Calculated properties

Calculations on tetragonal YNi₂GaSi (space group P4/nmm, No. 129) with r²SCAN yield a mean Bader charge (Y) of 1.75 e, a mean Bader charge (Ni) of -0.76 e, a mean Bader charge (Ga) of -0.10 e and a mean Bader charge (Si) of -0.13 e. Calculations on monoclinic ZrTi₂Nb₆ (space group C2/m, No. 12) with r²SCAN yield a volume of 18 Å³/atom.